Computed values

TaSi₂ (P6₂22), V_Si–Cl complex, Cl adjacent to 5 Ta and 7 Si; RPBE on rescaled r2SCAN geometries (remark: not checked against measurements); binding energy Eb between the vacancy and the Cl interstitial (zero-point vibrations omitted, positive if binding is favourable) 5.34 eV; trapping energy of interstitial chlorine at the vacancy (positive if trapping is favourable, including r2SCAN zero-point energy) 5.36 eV
Ti₂N (P4₂/mnm), V_Ti–Cl complex, Cl adjacent to 5 Ti and 4 N; RPBE on rescaled r2SCAN geometries (remark: not checked against measurements; the lowest interstitial has a host atom off its site, which may take a high barrier to reach; in the undisturbed crystal it would dissolve less, bind to vacancies more strongly and perhaps move faster); binding energy Eb between the vacancy and the Cl interstitial (zero-point vibrations omitted, positive if binding is favourable) 2.43 eV; trapping energy of interstitial chlorine at the vacancy (positive if trapping is favourable, including r2SCAN zero-point energy) 2.44 eV